Simulation summary

Calculations on Zr on the In site in indium phosphide InP (lowest-energy configuration for each charge state) with HSE06 yield an isotropic elastic dipole in charge state +1 with the Fermi level at the VBM (positive for lattice expansion) of 1.5 eV.